[harmonic transition-state theory on optB88-vdW//rev-vdW-DF2] reaction MoCp(CO)2(NO)* + O* → Mo(cyclo[CCHCHCHCH])(CO)2(NO)* + OH* on Mo(321) (remark: the same calculation in rev-vdW-DF2 missed its lab check on barriers): log₁₀(k1/s⁻¹), forward step, per site with θ = 1 for each adsorbed reactant, T = 200 °C = -8.0, log₁₀(k1/s⁻¹), forward step, per site with θ = 1 for each adsorbed reactant, T = 300 °C = -4.4, log₁₀(k1/s⁻¹), forward step, per site with θ = 1 for each adsorbed reactant, T = 400 °C = -1.8, common logarithm of the rate constant of the back reaction in s⁻¹ per site, at 300 °C and unit coverages = -1.7
[r²SCAN molecular dynamics] SiO2, recoiling Si atom, α-quartz structure, bonded to 4 O, 180-atom cell at 0 K, kicked about 3° off the line of one of its bonds, away from that neighbour, 66° from pointing at a bonded neighbour, 68° from the c axis, on a line that passes 1.4 Å from the Si atom 4.7 Å ahead, one trajectory after a recoil of 39.1 eV: time to peak potential energy = 133.0 fs, distance between the recoiling atom and its original site at the time of maximum PE = 5.07 Å, minimum O–O pair separation r_min attained in the simulation box = 2.19 Å, shortest O-Si interatomic distance in the supercell during the trajectory = 1.40 Å, minimum Si–Si pair separation r_min attained in the simulation box = 1.92 Å
[HSE06] wurtzite gallium(III) nitride in P6₃mc, #186, As dopant on a N site neighboring an As dopant on a N site, energetically preferred configuration in each charge state (remark: not checked against measurements): ε(+2/+1) − E_VBM at ΔV/V = -1.5% (hydrostatic) = 1.190 eV, ε(+2/+1) − E_VBM at ΔV/V = +1.5% (hydrostatic) = 1.150 eV, thermodynamic transition level ε(+2/+1) relative to the valence band maximum under -2% biaxial strain in the (001) plane = 1.277 eV, thermodynamic transition level ε(+2/+1) relative to the valence band maximum under +2% biaxial strain in the (001) plane = 0.952 eV, (+2/+1) charge transition level above the VBM at -1% strain under uniaxial stress along [100], most favorable defect orientation = 1.228 eV, (+2/+1) charge transition level above the VBM at +1% strain under uniaxial stress along [100], most favorable defect orientation = 1.156 eV
[PBE0-D3(BJ)] gaseous PI: r(P-I) between the central atom and the ligand = 2.370 Å, intrinsic atomic orbital charge on the central P = -0.03 e, q_Bader(P), central atom = 0.14 e
[RPBE] interstitial C atom at the (113) twin interface of TiSi₂ (C54), one solute per 0.72 nm² of boundary, lattice parameters ordered a < b < c (remark: not checked against measurements; the fracture surfaces are metastable): solute-induced change in the work of separation per solute atom in the Rice-Wang model, lowest-energy site on either fracture surface (negative = embrittling) = -0.33 eV
[r2SCAN] cubic nickel monoaluminide (NiAl) in Pm3̄m, #221, interstitial N atom, additional low-energy N_i geometry, neighbours Al ×2 and Ni ×4, nearest pristine-lattice Al site at 1.43 Å (remark: not checked against measurements): energy relative to the most stable r2SCAN site (N with 2 Ni and 4 Al neighbors) excluding zero-point energy = 0.10 eV
[dielectric-dependent range-separated hybrid r²SCAN] Co substituting for W adjacent to V_S in free-standing monolayer 2H-WS₂ (remark: such values missed their lab check): donor level (1+/0) above Ev = 0.71 eV, donor level (1+/0) below Ec = 2.22 eV, ε(+1/0) − E_vac = -5.73 eV, acceptor level (0/1-) above Ev = 1.79 eV, acceptor level (0/1-) below Ec = 1.14 eV, ε(0/-1) − E_vac = -4.64 eV
[RPBE on rescaled r²SCAN geometries] cubic elemental silver (Ag) in Fm3̄m, #225, freestanding 3.08-nm-thick (111)-oriented thin film, 13 ML thick: electronic density of states at the Fermi energy, N(EF) = 0.288 states/(eV atom)
[r²SCAN with semicore states] amorphous InGaZnO4 of low density (5.53 g/cm³), O atom (bonded to 3 In and 1 Zn at 2.15 to 2.29 Å), defect-free, quenched sample 1 (remark: such values missed their lab check; a learned potential made the glass): electric quadrupole coupling constant C_Q of the O-17 nucleus = -1.29 MHz
[ωB97X-D3(BJ)] initial complex formed between Al(CH₃)₃ and CH₃OH in the gas phase before protolytic cleavage to Al(CH₃O)(CH₃)₂ and CH₄, 2S+1 = 1: H–C distance (bond formed in the reaction) = 2.90 Å, Mayer bond order of the H–C bond formed in the reaction = 0.00
[ωB97M-V/SMD//B3LYP-D4] aqueous cleavage of the Si-O bond of Si(OSiH3)F2-OSiH3 (a cluster model of SiO2) by water (helped by acetic acid), 3 additional explicit water molecules, 1 M etchant, associative mechanism (remark: this method missed its lab check; the change with temperature is unreliable): activation free energy at 80 °C (largest rise from the reactants or any earlier minimum) = 58.6 kJ mol⁻¹, log10 k (Eyring, per bond, k in s⁻¹, 80 °C, 1 M etchant) = 4.2
[ωB97M-V/SMD//B3LYP-D4 with no outer waters] [Zn(C₃H₄N₂)₂(H₂O)₄]²⁺ in aqueous solution, octahedral, singlet, ligand bound by 2 ring N, protonated at ring N ×2; ligand, in any protonation state: pyrazole: Zn–N(ring) WBI = 0.16, minimum zinc–water Wiberg bond index = 0.09, Zn–H₂O Wiberg bond order (highest value) = 0.10
[rev-vdW-DF2//r²SCAN+rVV10] InAs(110) clean surface, reaction Mg (adatom) + In (top layer) → Mg (top layer) + In (adatom) (an adatom's exchange into the top layer), surface supercell of 1.57 nm² (remark: not checked against measurements): activation energy = 0.88 eV, activation energy for the back reaction = 1.54 eV
[r²SCAN+rVV10//rev-vdW-DF2] the reaction CH2CHCCHCHCHC* + O* → CHCHCCHCHCHC* + OH* on Rh(111) (remark: not checked against measurements; the slab's lower magnetic state isn't used): reaction energy with each species adsorbed separately = 0.08 eV
[HSE06-D3(BJ)//r²SCAN+rVV10] clean Si(001)-2×1, with its top layer of Sb, reaction Ga (adatom) + Sb (top layer) → Ga (top layer) + Sb (adatom) (incorporation of an adatom), simulation cell of area 2.36 nm² (remark: its k-points omit Γ, so the gap may be too wide): computed gap of the thin slab with its surface states (with Ga as an adatom) = 0.88 eV, highest occupied level of the slab (with Ga as an adatom, relative to vacuum) = -4.92 eV, lowest unoccupied level of the slab (with Ga as an adatom, relative to vacuum) = -4.04 eV, computed gap of the thin slab with its surface states (with Ga in the top layer, and the Sb atom that it displaced as an adatom nearby) = 1.36 eV, highest occupied level of the slab (with Ga in the top layer, and the Sb atom that it displaced as an adatom nearby, relative to vacuum) = -5.55 eV, lowest unoccupied level of the slab (with Ga in the top layer, and the Sb atom that it displaced as an adatom nearby, relative to vacuum) = -4.19 eV
[r²SCAN-D4//ωB97X-D3(BJ)] gas-phase dissociation GeMeF2 → GeMeF + F (remark: not checked against measurements): BDE at 0 K = 4.07 eV
[r²SCAN on HSE06 geometries] bixbyite indium(III) oxide, Zn dopant on an In site, charge +1, spin 1, on the In site with 6 O at a mean 2.19 Å, about C2 symmetry, nucleus: O with 4 In at 2.14 to 2.29 Å, 2.66 Å from the atom with the most spin, mean of 2 alike (remark: a lower, rearranged state exists; in a test radical the isotropic part was over 25% off the all-electron value): isotropic ¹⁷O HFCC = -9.72 MHz, axial component of the ¹⁷O hyperfine tensor, (A∥ − A_iso)/2 = -11.1 MHz
[ωB97M-V/C-PCM//B3LYP-D4] aqueous Si-O bond rupture in the Si(NHSiH₃)(OSiH₃)(OH)-OSiH₃ cluster model of Si oxynitride with HF as the etching species, 3 additional explicit water molecules, 1 M etchant, associative mechanism (remark: this method missed its lab check): activation free energy at 25 °C (largest rise from the reactants or any earlier minimum) = 65.3 kJ mol⁻¹, log10 k (Eyring, per bond, k in s⁻¹, 25 °C, 1 M etchant) = 1.4
[unimolecular rate theory on CCSD(T)//PBE0-D3(BJ)] gaseous CH3NH2, 10 Pa in 100 Pa N₂ (remark: the same calculation in ωB97M-V missed its lab check on main-group rates): log10 of the upper limit to the total single-step unimolecular decomposition rate in s⁻¹ at 100 °C = -32.3, log10 of the upper limit to the total single-step unimolecular decomposition rate in s⁻¹ at 200 °C = -22.4, log10 of the upper limit to the total single-step unimolecular decomposition rate in s⁻¹ at 300 °C = -15.9, log10 of the upper limit to the total single-step unimolecular decomposition rate in s⁻¹ at 400 °C = -11.5
[harmonic transition-state theory on rev-vdW-DF2] splitting of SiH₂CH₃* into co-products CH₃* and SiH₂* on the (111) face of copper (remark: this method missed its lab check on barriers): lg(k_fwd/s⁻¹) at 200 °C = -1.5, lg(k_fwd/s⁻¹) at 300 °C = 0.9, lg(k_fwd/s⁻¹) at 400 °C = 2.6, common logarithm of the rate constant of the back reaction in s⁻¹ per site, at 300 °C and unit coverages = 8.9
[ωB97M-V/SMD//B3LYP-D4] aqueous reaction Si(OH)2(OSiH3)(CH=CH2) + H3PO4 → Si(OH)2(CH=CH2)(OP(O)(OH)2) + SiH3(OH), 1 molar in pure water, molecules treated as undissociated, explicit solvent omitted (remark: checked against only a few measurements): free energy of reaction ΔGr (T = 25 °C) = 9.6 kJ mol⁻¹, change in electronic energy on reaction = 2.8 kJ mol⁻¹
[HSE06 on r²SCAN geometries] amorphous In-Ga-Zn-O (In:Ga:Zn = 1:1:4), Zn atom (bonded to 4 O at 1.94 to 2.03 Å), defect-free, melt-quenched sample 3 (remark: such values missed their lab check; a learned potential made the glass): ⁶⁷Zn quadrupole coupling constant (C_Q) = -15.9 MHz
[ωB97M-V//ωB97X-D3(BJ)] gaseous RhI, name: rhodium monoiodide: Rh 4d contribution to the orbital occupied by the extra electron at the optimized anion geometry = 62 %, Rh 5s contribution to the orbital occupied by the extra electron at the optimized anion geometry = 32 %, I 5p contribution to the orbital occupied by the extra electron at the optimized anion geometry = 4 %, RMS orbital radius of the additional electron in the relaxed negative ion = 1.6 Å
[r2SCAN] diamond cubic silicon in Fd3̄m, #227, interstitial C atom, electrically neutral (remark: rough, as its electronic state depends on the k-points): minimum carbon–silicon separation r_min = 1.73 Å, 2nd shortest C-Si interatomic distance around C = 1.81 Å, separation between carbon and its 3rd closest neighbouring silicon atom = 1.82 Å